tetragonal CoPt4 (I4/mmm), neutral platinum vacancy (V(Pt)) (next to 12 Pt), supercell size: 25 atoms, chemical potential limit: Co-rich | PET-OMat-S (machine-learned potential) | formation energy 0.78 eV
orthorhombic Sc2Zn (Pnma), (100) surface plane, 12.3 Å thick layer | DFT (PBEsol) | surface energy 1.60 J/m²
Co3CuAl2 (P4mm) | PET-OMat-S (machine-learned potential) | shear modulus (Hill average) 78.95 GPa | Young's modulus (Hill average) 203.5 GPa | elastic constant C11 214.1 GPa | elastic constant C12 129.0 GPa | elastic constant C13 138.7 GPa | elastic constant C33 202.2 GPa
2H-carborundum (P63mc), tungsten replacing silicon (W(Si)), 1 in every 36 substituted | TPSSh | calculated widest gap near the Fermi level 1.227 eV | calculated gap between filled and empty levels 0.984 eV | net spin moment of the cell 2 μB | largest spin moment on one atom 1.267 μB; vs measured: undoped SiC (2H, P63mc): band gap = 3.2 eV
monoclinic Ba3V4O13 (C2/c) | r2SCAN+D3(BJ) (remark: doubtful: it includes the strain energy of another functional's geometry) | formation energy -2.95 eV per atom
arsenopyrite-type FeAsTe, (100) surface plane, 11.2 Å thick layer | hybrid DFT (HSE06) | calculated band gap 1.47 eV
CuSn2 (Fm-3m), (111) surface, 11.1 Å film | BEEF-vdW | work function 4.29 eV
monoclinic YSc4AlN6 (Pm), neutral aluminum-on-scandium antisite (Al(Sc)) (site 2 of 4), 24-atom simulation cell, with respect to the elemental phases | DFT (r2SCAN) | formation energy 2.18 eV
CaSbO4 (P-1), (110) surface, 11.4 Å film | DFT (PBEsol) | surface energy 0.73 J/m²
rhombohedral ZnAlAsS (R3m) | DFT (PBEsol) | bulk modulus 72 GPa
monoclinic Ni12CrGe5 (C2/m), dopants close together | DFT (r2SCAN) | shortest distance between the two Cr atoms 3.456 Å
monoclinic Ca4PdIn (C2/c), (001) surface plane, 8.4 Å thick layer | rev-vdW-DF2 | work function 2.78 eV
orthorhombic Ti3MoRh (Cmcm), (001) surface plane, 6.6 Å thick layer | HSE12s | density of states within about 0.2 eV of the Fermi level 0.658 states/eV per atom
cubic Rh3Ni (Pm-3m) | PBEsol+DMFT | calculated band gap 0.00 eV
Rb2CdPb (Cmcm), Sb substituting for Pb, 1 in 8 | hybrid DFT (HSE06) | calculated widest gap near the Fermi level 0.274 eV | calculated gap between filled and empty levels 0.000 eV
SrBi2O6 (P-31m), (11-20) surface, 8.4 Å film | optB88-vdW (remark: doubtful: it includes the strain energy of another functional's geometry) | surface energy 1.14 J/m²
MgNi2In4 (R-3m), (10-11) surface, 3.7 Å film | HSE12s | calculated band gap 0.00 eV
monoclinic SnPtSSe3 (Cm), 2D sheet, layer number N = 1 | DFT (LDA) | calculated smallest direct gap 1.309 eV
tetragonal PtRh2S4 (I41/amd) | r2SCAN+SOC | density of states within about 0.4 eV of the Fermi level 0.494 states/eV per atom
Sn2Ge3Te5 (Cm), (010) surface, 4.3 Å film | HISS | ionization energy 4.72 eV
monoclinic Pd3NiSe8 (C2/m), 2D sheet, layer number N = 1 | HSE06+D3(BJ) | ionization energy 5.67 eV
orthorhombic La3Zn2CdGa9 (F222) | MACE-MPA-0 (machine-learned potential) | volume 20.8 Å³ per atom
L12 titanium trialuminide (Pm-3m), zinc replacing aluminum (Zn(Al)), 1 in every 24 substituted | HSEsol | density of states within about 0.4 eV of the Fermi level 0.416 states/eV per atom
tetragonal Pt4Cu5 (I4/mmm), (100) surface plane, 15.8 Å thick layer | HISS | density of states within about 0.2 eV of the Fermi level 0.388 states/eV per atom
monoclinic ScInGa2N4 (C2/m), neutral gallium-on-scandium antisite (Ga(Sc)), supercell of 32 atoms | revPBE0 | calculated widest gap near the Fermi level 3.303 eV | calculated gap between filled and empty levels 3.303 eV
Zr2TiGeO8 (P2), Pd substituting for Ge, 1 in 4 | r2SCAN+D3(BJ) | calculated widest gap near the Fermi level 2.236 eV | calculated gap between filled and empty levels 2.236 eV
Y2Co3Al (R-3m) | DFT (PBEsol) | volume 15.4 Å³ per atom
trigonal Li2UN2 (P-3m1) | DFT (r2SCAN) | density of states within about 0.2 eV of the Fermi level 0.236 states/eV per atom | spin polarisation near the Fermi level 99.96 % | largest spin moment on one atom 1.595 μB
ZrRuCo4 (F-43m) | PET-OMat-S (machine-learned potential) | volume 13.0 Å³ per atom
Pd6AuZn2, (010) film, about 11 Å thick ({001} on the underlying tetragonal axes), with Ni for the outermost Pd | hybrid DFT (HSE06) (remark: doubtful) | work function 4.07 eV
tetragonal Zr5NbPt2 (P-4m2) | DFT (r2SCAN) | formation energy -0.59 eV per atom
cubic ZrFeNi4 (F-43m), platinum replacing nickel (Pt(Ni)), 1 in every 16 substituted | HSEsol | density of states within about 0.4 eV of the Fermi level 0.441 states/eV per atom | spin polarisation near the Fermi level -22.79 % | net spin moment of the cell 18.11 μB | largest spin moment on one atom 3.453 μB